Computed values

## β-Si3N4(0001) with 6.0 NH2 and 6.0 NH per nm², etch step (*N)2(*NH)Si(SH) + HF(g) + H2O(g) → (*N)2(*NH)SiF + H2O(g) + H2S(g) (HF replacing SH, with H2O as the proton's relay), 1.50 nm² cell
HSE06-D3(BJ)//r2SCAN+rVV10 results
remark: not checked against measurements
coadsorption energy E_coads of both reactant molecules (negative = bound): -1.33 eV

## (101)-oriented alpha-cristobalite SiO₂ with 4.9 Q3 Si-OH surface sites per nm², band of the skeletal bend at CH bonded to two C and Hf (the lower in wavenumber of 2 such; 4 modes per cell) at the reacting site after the step O-H* + HfCp2Cl2 → O-Hf(C5H5)2Cl* + HCl, cell area 1.6 nm²
DFT-PBEsol results
remark: such values missed their lab check in r2SCAN+rVV10; the product may have lower forms
harmonic freq. (intensity-weighted avg.): 612 cm^-1

## rearranged form of amorphous Al2O3 with F, recoil ejection of AlF from the surface, kick along the outward normal to the group AlF as a whole with ligands that it shared with its neighbours, which has 3 Al-O and 1 F-Al bonds to the surface and whose Al lies 2.74 Å below the highest atom, 1.11 nm² cell at 0 K, one trajectory after a recoil of 20.1 eV
r2SCAN molecular dynamics results
remark: a learned potential made the glass
off-normal angle of the AlFO trajectory as it gets clear of the surface: 66 deg
parallel kinetic energy E_∥ of AlFO on clearing the surface: 2.68 eV
E_kin (rot. + vib.) of the outgoing AlFO as it escapes the surface: 0.90 eV
substrate kinetic energy as AlFO escapes from the surface: 3.29 eV
displacement of the most displaced slab atom as the departing AlFO clears the surface: 0.76 Å

## germanium Ge-Ge bond oxidation (aqueous, oxidizer H₂O₂, cluster model GeH₂(GeH₃)-GeH₃), oxidation in a single elementary step, 1 molar etchant, 3 more waters included explicitly
ωB97M-V/SMD//B3LYP-D4 results
remark: this method missed its lab check; ωB97M-V's barriers for Ge and SiGe are far above those from measured etch rates
implicit solvation contribution to the free energy barrier at 25 °C: 37.7 kJ mol⁻¹
ΔZPE‡ at 25 °C: 0.7 kJ mol⁻¹
ΔH_therm contribution to ΔG‡(25 °C): 0.1 kJ mol⁻¹